DFT results

* K4BrCl3 (Cmmm): r2SCAN+rVV10 volume 31.5 Å³/atom
* ScNi12B6 (R-3m, No. 166): r2SCAN states at the Fermi level 0.48 per eV per atom
* CaLa3Pt8 (R3m, No. 160): r2SCAN absorption of a small sphere in water (400 to 700 nm) 14 μm²/μm³, absorption of a small sphere in water (700 to 1350 nm) 4.5 μm²/μm³
* C16H17NO2 (P-1): r2SCAN+rVV10 nearest neighbours (C–H) 1.08 Å, nearest neighbours (C–O) 1.21 Å, nearest neighbours (C–C) 1.38 Å, nearest neighbours (C–N) 1.40 Å
* Mg2ScPaS6 (R3, No. 146): HSE06 calculated least direct gap 3.09 eV, calculated band gap with spin-orbit coupling 2.87 eV, calculated least direct gap with spin-orbit coupling 2.91 eV
* Sc3BiAsO (P21/m): r2SCAN states at Fermi level with spin-orbit coupling 0.42 per eV per atom
* Mg4AuSn (R-3m, No. 166): r2SCAN states at Fermi level with spin-orbit coupling 0.37 per eV per atom
* YScSeS (R3m): r2SCAN volume 20.9 Å³/atom
* La4Bi2N (I4/mmm): r2SCAN+rVV10 permittivity at 633 nm (ε1) 7.1, permittivity at 633 nm (ε2) 8.2
* ScIn(PO4)2 (I-4m2): r2SCAN shifted to the HSE06 gap refractive index at 589 nm (across c) 1.79, refractive index at 589 nm (along c) 1.86
* YNiRu2B (P4/mmm, No. 123): r2SCAN unscreened plasma energy of free electrons 4.13 eV, least unscreened plasma energy over polarisations 2.92 eV, lowest plasmon 7.63 eV, sunlight absorbed by an opaque piece 45 %, daylight through a 10 nm film 22 %, width of hyperbolic range 0.00 eV
* MgRhZn2 (I4/mmm, No. 139): r2SCAN width of hyperbolic range 0.00 eV, mean interband ε2 from 800 to 2500 nm 19
* Y6Bi2SbSe3 (C2/m, No. 12): r2SCAN+rVV10 mean Bader charge (Y) 1.70 e, mean Bader charge (Bi) -1.73 e, mean Bader charge (Sb) -1.85 e, mean Bader charge (Se) -1.63 e
* NbRu2P12 (C2/c, No. 15), 99Ru Mössbauer spectroscopy: r2SCAN isomer shift against Ru metal (Ru) -0.27 mm/s, quadrupole coupling (Ru) 0.48 mm/s, field gradient Vzz (Ru) 6.18 ×10²¹ V/m², field gradient's asymmetry (Ru) 0.68
* TlBa2AcF8 (I-4m2): r2SCAN shifted to the HSE06 gap onset of direct absorption at 1 per μm 6.45 eV, calculated onset above band gap 0.16 eV, onset of direct absorption at 10 per μm 6.45 eV, direct absorption at 589 nm 0.00 per μm, efficiency of an ideal solar cell 0.5 μm thick by direct absorption 0.0 %
* Ag2NiInF7 weberite: r2SCAN+U elastic constant (C11) 140 GPa, elastic constant (C12) 71.6 GPa, elastic constant (C13) 56.0 GPa, elastic constant (C22) 105 GPa, elastic constant (C23) 59.1 GPa, elastic constant (C33) 89.6 GPa